DFT results

Crystal & Symmetry & Theory & Reflectance (450 nm) [%] & Reflectance (550 nm) [%] & Reflectance (633 nm) [%] & Reflectance (650 nm) [%] \\
\hline
Zr$_6$CO$_2$ & P$\bar{3}$1m, #162 & DFT-r2SCAN & 45 & 44 & 47 & 48 \\
NbBS & P$\bar{3}$m1, #164 & r2SCAN+rVV10 & 41 & 43 & 40 & 39 \\
ScZrFeCo & P4mm, #99 & DFT-r2SCAN & 50 & 48 & 54 & 55 \\
Ba2Pd3Au & R-3m & DFT-r2SCAN & 48 & 46 & 48 & 48 \\
EuZnPH & P6$_3$mc, #186 & DFT-r2SCAN & 32 & 27 & 24 & 23 \\
rubidium hexaboride (RbB$_6$) & Pm$\bar{3}$m, #221 & DFT-r2SCAN & 17 & 3 & 42 & 59 \\
La2AgAu6 & P-3m1 & DFT-r2SCAN & 37 & 55 & 63 & 63 \\
Ac$_2$IrHg & R$\bar{3}$m, #166 & DFT-r2SCAN & 50 & 56 & 59 & 59 \\
K2LiMnCl6 & P-3m1 & r2SCAN+U+rVV10 & 7 & 5 & 3 & 3 \\
Ba$_2$MgCu$_3$Sn$_4$ & P$\bar{4}$m2, #115 & DFT-r2SCAN & 42 & 38 & 45 & 46 \\
Y2Au3Si2 & C2/m & DFT-r2SCAN & 52 & 52 & 54 & 54 \\
LaAu$_2$Al$_4$Si & P4/nmm, #129 & DFT-r2SCAN & 48 & 50 & 49 & 49 \\
L12 TiPt$_3$ & - & DFT-r2SCAN & 69 & 60 & 62 & 62 \\
Mg3Au7 & C2/m & DFT-r2SCAN & 66 & 73 & 78 & 78 \\
HfIr$_2$Si$_2$ & I4/mmm, #139 & DFT-r2SCAN & 42 & 48 & 53 & 55 \\
antiperovskite Ho$_3$AlC & - & DFT-r2SCAN & 54 & 46 & 44 & 43 \\
BaGa2As & Cm & r2SCAN+rVV10 & 48 & 48 & 47 & 47 \\
CaYIrGa & Amm2, #38 & DFT-r2SCAN & 48 & 55 & 57 & 57 \\
MoRhPt & I4mm & DFT-r2SCAN & 67 & 70 & 70 & 71 \\
SrMgSi2 & Pnma & DFT-r2SCAN & 45 & 41 & 41 & 41 \\
CeOs2 & Fd-3m & DFT-r2SCAN & 61 & 58 & 60 & 62 \\
Pt$_6$Cu$_2$Al & P4$_2$/mnm, #136 & DFT-r2SCAN & 61 & 66 & 69 & 70 \\
SrNiPt & P6$_3$/mmc, #194 & DFT-r2SCAN & 49 & 47 & 47 & 48 \\
Ca$_2$NiO$_4$ & I4/mmm, #139 & r2SCAN+U & 22 & 24 & 15 & 15 \\